Q: What does PET-OMAD-S (machine-learned potential) give for W₂RuAg (Cmmm) (remark: without LO-TO splitting)?
A: The highest Γ-point phonon frequency is 239 cm-1.